1. In7AlAs3Sb5 (P3m1, no. 156), tin substitutional on aluminum (Sn_Al), 1 of 4 replaced: HSE06 calculated highest occupied to lowest unoccupied eigenvalue gap 0.000 eV
2. Ti4Nb3 (P21/m, no. 11), neutral vacant niobium site (Va_Nb) (site 1 of 3), supercell of 28 atoms: r2SCAN+D3(BJ)-ATM electronic density of states near the Fermi level (within about 0.4 eV) 1.374 states/eV per atom